## cubic TbTh₃ (Pm-3m)
r²SCAN results
formation energy of the most stable exchange antisite pair: -0.15 eV

## tetragonal Tl₂SbSe (P4/mmm)
r2SCAN+rVV10 results
formation energy of the most stable exchange antisite pair: -0.35 eV

## Ca3MgPt8 (R3m), elements: metals
r²SCAN results
formation energy of the most stable exchange antisite pair: 0.09 eV

## Sr4ZrN4 (P-1)
r²SCAN results
formation energy of the most stable exchange antisite pair: 1.89 eV

## orthorhombic Mn₂Pt₅Al (Cmmm), elements: metals
r²SCAN results
formation energy of the most stable exchange antisite pair: 0.21 eV

## rhombohedral CaPb₃Te₄ (R-3m), elements: metals
r²SCAN results
formation energy of the most stable exchange antisite pair: -0.08 eV

## monoclinic Sr₂Pd₂Bi₃ (C2/m), elements: metals
r2SCAN+rVV10 results
formation energy of the most stable exchange antisite pair: 0.59 eV

## tetragonal ScAgAl₅ (P4/mmm)
r²SCAN results
formation energy of the most stable exchange antisite pair: 0.47 eV

## YCuGa2 (Cmmm)
r²SCAN results
formation energy of the most stable exchange antisite pair: 0.50 eV

## Th2ScGa2 (P4/mbm)
r²SCAN results
formation energy of the most stable exchange antisite pair: 0.80 eV

## InSb2Se (P-1)
r2SCAN+rVV10 results
formation energy of the most stable exchange antisite pair: 1.33 eV

## monoclinic CuBSeS (Cc)
r²SCAN results
formation energy of the most stable exchange antisite pair: 2.26 eV